crystal; symmetry; case; method; remark; vertical photoluminescence energy for hole capture at charge 0 [eV]; vertical excitation energy from the VBM to the defect level, initial charge state +1 [eV]
monoclinic HfO2; P21/c, no. 14; point defect Va(O), O sublattice position coordinated by 3 Hf atoms, mean separation 2.08 Å, total spin magnetization 1 μB (charge state +1), 0 μB (charge state 0), metastable state of the 0 defect; HISS; "the host also self-traps holes; such values missed their lab check"; 3.62; 5.83